When a Ta interstitial in corundum (Al2O3) (charge +2, spin 1/2, about Ci symmetry, nucleus: O with 4 Al at 1.88 to 2.21 Å and 1 Ta at 2.08 Å, 2.08 Å from the atom with the most spin, mean of 2 alike) is calculated with hybrid DFT (HSE06) (remark: this charge is never the stable one), the smallest-magnitude principal value of the ¹⁷O hyperfine tensor is -4.71 MHz, the intermediate-magnitude principal value of the ¹⁷O hyperfine tensor is 6.04 MHz, the ¹⁷O principal hyperfine coupling constant (largest in magnitude) is 7.30 MHz and the core spin-polarisation contribution to A_iso(¹⁷O) is 0.98 MHz.
When a Ta substitutional on Hf neighboring a Zr substitutional on Hf in baddeleyite-type HfO2 (charge 0, spin 1/2, about C1 symmetry, nucleus: O with 1 Ta at 2.15 Å, 1 Zr at 2.18 Å and 2 Hf at 2.21 to 2.27 Å, 2.15 Å from the atom with the most spin) is calculated with hybrid DFT (HSE06), the smallest-magnitude principal value of the ¹⁷O hyperfine tensor is 5.59 MHz, the intermediate-magnitude principal value of the ¹⁷O hyperfine tensor is 6.37 MHz, the ¹⁷O principal hyperfine coupling constant (largest in magnitude) is -7.37 MHz and the core spin-polarisation contribution to A_iso(¹⁷O) is 2.04 MHz.
When Mg on Hf's site next to Ti on Hf's site in HfZrO4 (Pc) (polar orthorhombic phase, Hf and Zr in alternate (001) planes, charge -1, spin 1/2, about C1 symmetry, nucleus: O with 2 Hf at 2.02 to 2.21 Å and 1 Zr at 2.16 Å, 2.64 Å from the atom with the most spin) is calculated with hybrid DFT (HSE06) (remark: this charge is never the stable one), the smallest-magnitude principal value of the ¹⁷O hyperfine tensor is -0.92 MHz, the intermediate-magnitude principal value of the ¹⁷O hyperfine tensor is -1.11 MHz, the ¹⁷O principal hyperfine coupling constant (largest in magnitude) is -31.6 MHz and the core spin-polarisation contribution to A_iso(¹⁷O) is 8.46 MHz.
When a S substitutional on O in monoclinic ZrO2 (P21/c) (charge +3, spin 1/2, on the O site with 3 Zr at a mean 2.09 Å, about C1 symmetry, nucleus: O with 1 S at 1.64 Å and 3 Zr at 2.25 to 2.38 Å, 1.64 Å from the atom with the most spin) is calculated with hybrid DFT (HSE06) (remark: this charge is never the stable one), the smallest-magnitude principal value of the ¹⁷O hyperfine tensor is 4.53 MHz, the intermediate-magnitude principal value of the ¹⁷O hyperfine tensor is 7.85 MHz, the ¹⁷O principal hyperfine coupling constant (largest in magnitude) is -52.6 MHz and the core spin-polarisation contribution to A_iso(¹⁷O) is 14.8 MHz.